{"formula": "CrP2", "case": "(100) film, about 7 Å thick, with Mo for the outermost Cr", "xc": "LDA", "E_vac − E_F [eV]": 4.74}
{"formula": "HfNb2VC4", "sg": "I4/mmm", "case": "(100) surface, 11.1 Å film", "xc": "GGA-PBEsol", "E_vac − E_F [eV]": 3.74}
{"formula": "SnCuNiSc", "sg": "F4̄3m", "xc": "r²SCAN", "electronic density of states near the Fermi level (within about 0.4 eV) [states/eV per atom]": 0.385}
{"formula": "TiNbCAs", "sg": "P-3m1", "xc": "HSE", "electronic density of states near the Fermi level (within about 0.2 eV) [states/eV per atom]": 0.204}
{"formula": "Cu₂RhSc₃(101̄0) slab", "sg": "P3̄m1", "case": "t_film = 11.8 Å", "xc": "vdW-DF3-opt2", "electronic density of states near the Fermi level (within about 0.2 eV) [states/eV per atom]": 0.774}
{"formula": "PtGaAlIn₆O₈", "sg": "F4̄3m", "xc": "HISS+SOC", "incompressibility [GPa]": 160}
{"formula": "MoHfO₄", "sg": "I4₁/amd", "xc": "HSE", "calculated widest DOS gap near the Fermi level E_F [eV]": 3.061, "calculated highest occupied to lowest unoccupied eigenvalue gap [eV]": 3.061, "maximum atom-resolved spin moment [Bohr magnetons]": 1.456}
{"formula": "Zn₂SSe", "sg": "Pmm2", "case": "neutral zinc antisite on the sulfur site (site 1 of 3), supercell size: 24 atoms", "xc": "r²SCAN", "avg. 1NN radial relaxation around the defect (+ outward, − inward) [angstrom]": 0.098, "maximum host-atom displacement [angstrom]": 0.114}
{"formula": "CuUSb₂(101) slab", "sg": "P4/nmm", "case": "t_film = 3.9 Å", "xc": "LDA", "electronic density of states near the Fermi level (within about 0.2 eV) [states/eV per atom]": 2.955, "near-E_F spin polarization [%]": 85.01, "maximum atom-resolved spin moment [Bohr magnetons]": 2.415}
{"formula": "α-AuTi", "case": "substitutional scandium impurity at the gold site, 1/16 substitution", "xc": "TM", "remark": "doubtful: it includes the strain energy of another functional's geometry", "substitution energy E_sub [eV]": 1.12}
{"formula": "AuPt₄Sc", "sg": "F4̄3m", "xc": "r²SCAN", "incompressibility [GPa]": 203}
{"formula": "AgYSe₂(112̄0) slab", "sg": "P3̄m1", "case": "t_film = 12.1 Å", "xc": "r²SCAN+D3(BJ)-ATM", "calculated bandgap [eV]": 1.79}
{"formula": "GaTi₂C(112̄0) slab", "sg": "R3̄m", "case": "t_film = 6.1 Å", "xc": "GGA-PBEsol", "specific surface energy [J m-2]": 2.64}
{"formula": "eta-Fe₅Si₃", "case": "substitutional platinum impurity at the iron site (15-fold site), 1/20 substitution", "xc": "EV93", "electronic density of states near the Fermi level (within about 0.4 eV) [states/eV per atom]": 0.753, "near-E_F spin polarization [%]": -50.32, "total spin magnetic moment of the cell [Bohr magnetons]": 31.24, "maximum atom-resolved spin moment [Bohr magnetons]": 2.053}
{"formula": "Ni₄Ti", "sg": "I4/m", "xc": "r²SCAN", "E_f [eV per atom]": -0.26}
{"formula": "AlIn₂As₃", "sg": "P6₃mc", "case": "substitutional cadmium impurity at the indium site (site 1 of 2), 1/16 substitution", "xc": "HSE", "remark": "doubtful: it includes the strain energy of another functional's geometry", "substitution energy E_sub [eV]": 1.09}
{"formula": "BiCdS₂Cl(110) slab", "sg": "C2/m", "case": "t_film = 11.3 Å", "xc": "HSE", "nearest-neighbor distance averaged over all atoms [angstrom]": 2.561, "distance between the top and bottom atomic planes of the slab [angstrom]": 10.53, "shortest nearest-neighbor distance [angstrom]": 2.521}
{"formula": "silver fluoroborate", "sg": "Cmcm", "case": "substitutional bromine impurity at the fluorine site (site 1 of 2), 1/24 substitution", "xc": "GGA-PBEsol", "calculated widest DOS gap near the Fermi level E_F [eV]": 2.616, "calculated highest occupied to lowest unoccupied eigenvalue gap [eV]": 2.616}
{"formula": "Fe₅SbAs₃", "sg": "Imm2", "xc": "HSE", "electronic density of states near the Fermi level (within about 0.4 eV) [states/eV per atom]": 0.306, "near-E_F spin polarization [%]": -2.32, "maximum atom-resolved spin moment [Bohr magnetons]": 3.050}
{"formula": "TiSiC2", "sg": "P-4m2", "case": "neutral Ti-on-Si antisite, 32-atom cell, from the pure elements", "xc": "vdW-DF-cx", "remark": "doubtful: it includes the strain energy of another functional's geometry", "energy of formation [eV]": 0.28}
{"formula": "AlPtSc(001) slab", "sg": "Pnma", "case": "t_film = 11.3 Å", "xc": "HSE12s+SOC", "E_vac − E_F [eV]": 3.58}
{"formula": "YPt2Si", "sg": "Pnma", "xc": "r²SCAN+SOC", "volume per atom [Å3/atom]": 17.4}
{"formula": "V₂Nb₃C₂N₃", "sg": "P3m1", "xc": "HSE", "electronic density of states near the Fermi level (within about 0.4 eV) [states/eV per atom]": 0.380}
{"formula": "In₅Y₄Ba(110) slab", "sg": "P4/mmm", "case": "t_film = 10.7 Å", "xc": "r²SCAN+SOC", "calculated bandgap [eV]": 0.00}